Simulation summary

Calculations on Ca4VO5 (R-3m) with r2SCANh yield a calculated lowest direct bandgap of 2.64 eV and a D_calc of 3.78 g/cm3. Calculations on colquiriite-type LiCaFeF6 with HSE yield a calculated lowest direct bandgap of 5.42 eV, a D_calc of 3.19 g/cm3 and an energy above the lowest-energy combination of other phases of -15 meV atom⁻¹. Calculations on CaMgO2 (P4/nmm) with r²SCAN yield a calculated lowest direct bandgap of 3.97 eV. With r²SCAN, we obtain for Mn3TiTe4 (P-43m) a calculated lowest direct bandgap of 0.85 eV. Calculations on ScS2 (C2/m) with r2SCAN+rVV10 yield a calculated lowest direct bandgap of 1.64 eV. Calculations on SrF2 (P-62m) with HSE yield a calculated lowest direct bandgap of 9.04 eV. Calculations on Ra2Ba4Au3Sb3 (P-3m1) with r2SCAN+rVV10 yield a calculated lowest direct bandgap of 1.07 eV. Calculations on K8MnGa4Al3O16(OH)4 (P1) with HSE yield a calculated lowest direct bandgap of 1.76 eV and a calculated band gap in the presence of spin-orbit coupling of 1.76 eV. Calculations on Ag3(HSeO4)(SeO4) (Cc) with HSE yield a calculated lowest direct bandgap of 2.88 eV. With HSE, we obtain for t-HfO2 a calculated lowest direct bandgap of 6.45 eV and a calculated band gap in the presence of spin-orbit coupling of 6.37 eV. Experimentally, HfO2 (phase not stated) has a smallest direct gap of 5.9 eV and a band gap of 5.6 eV. Calculations on Na4WO5 (C2/m) with HSE yield a calculated lowest direct bandgap of 4.98 eV and a calculated band gap in the presence of spin-orbit coupling of 4.91 eV. Calculations on MgTcO3 (R3c) with HSE yield a calculated lowest direct bandgap of 2.95 eV, a D_calc of 5.39 g/cm3 and an energy above the lowest-energy combination of other phases of 16 meV atom⁻¹. With HSE, we obtain for MgZn3Se4 (I-42m) a calculated lowest direct bandgap of 2.68 eV. Calculations on Ag2NbSbO6 (R3) with r²SCAN yield a calculated lowest direct bandgap of 1.61 eV. With HSE, we obtain for CsLiFeCrV2O9 (P21/m) a calculated lowest direct bandgap of 3.30 eV. With HSE, we obtain for W9Se13S17 (P1) a calculated lowest direct bandgap of 2.10 eV.